- Ga2Ag3Au8 (space group Cmmm): PET-OMat-S (machine-learned potential) average volume per atom 19.4 Å³ per atom
- BeRbCl3 (space group C2/m), neutral native Cl interstitial, periodic cell with 30 atoms: r²SCAN calculated largest eigenvalue gap in the neighborhood of the Fermi level 4.942 eV, calculated occupied-unoccupied gap 1.125 eV